Simulation summary

Formula; Symmetry; System; Method; Result
Mo3NbSe7Te; P3m1; +1% isotropic strain within the (0001) plane; r²SCAN+D3(BJ); "lattice constant a 3.404 Å; lattice constant c 25.95 Å; density 6.766 g/cm³; mean distance to the nearest neighbour 2.568 Å; shortest distance from Te to its first shell of neighbours 2.709 Å; longest distance from Te to its first shell of neighbours 2.709 Å"
AsPt5Y; P4/mmm; -; DFT (PBEsol); "density of states within about 0.2 eV of the Fermi level 0.271 states/eV per atom; shear modulus (Hill average) 67.46 GPa; Young's modulus (Hill average) 182.0 GPa; elastic constant C11 275.6 GPa; elastic constant C12 184.0 GPa; elastic constant C13 148.3 GPa"